According to r2SCAN, the (210) face of cubic VFe in Pm-3m has a work function of 4.1 eV. At the r2SCAN level, hexagonal Hf3Nb2Al3 in P63/mcm shows a magnetic moment of 0.0 μB per atom. At the DD-RSH-CAM level, calcite-type AlBO3 in R-3c shows a theoretical band gap of 10.3 eV. At the r2SCAN level, tetragonal CoRu2B2 in P4/mbm shows a formation energy of -0.2 eV per atom. According to r2SCAN+rVV10, tetragonal Ca2Cd3Se5 in I-4m2 has a magnetic moment of 0.0 μB per atom. At the r2SCAN0 level, Ca23CrHf4O32 in P2/m (remark: the magnetic order is undecided) shows a magnetic moment of 0.1 μB per atom. According to HSE06, Ca16PN8F7 in P-1 (remark: the magnetic order is undecided) has a magnetic moment of 0.0 μB per atom. At the revTPSS level, orthorhombic NiGe2 in Cmce shows a volume of 15 Å³ per atom.